[PBEsol+SOC + Landauer transport] the (10-11) twin boundary in WC-type WC (remark: the same calculation in r2SCAN missed its lab check on pure metals' clean boundaries): specific resistance = 3.89 fΩ m², mean electron reflection probability = 51.9 %, Landauer conductance per area = 0.1332 ×10¹⁵ S/m²